First-principles data

Calculations on B at the bcc Mo Σ9 (221)[1-10] symmetric tilt GB (1 solute atom per 0.89 nm²) with DFT (r2SCAN) (remark: only its sign was checked against measurements) yield a change in ideal work of separation per segregant atom, Rice-Wang thermodynamic model, segregant remaining at its as-fractured site (negative if embrittling) of 0.74 eV and an areal change in separation energy caused by the solute, with no solute rearrangement to other sites on the fracture surface of 0.13 J m⁻².